First-principles data

Task: estimate the DD-PBE0 on HSE06 geometries result for Cd substituting for Mg in B1 magnesium oxide (charge +1, spin 1/2, about D2h symmetry, nucleus: Mg with 6 O at 2.05 to 2.12 Å, 2.12 Å from the atom with the most spin, mean of 2 alike) (remark: the isotropic part lacks core polarization).
Answer: ²⁵Mg isotropic hyperfine coupling constant 0.94 MHz and ²⁵Mg axial hyperfine parameter b (A∥ = a + 2b) -0.42 MHz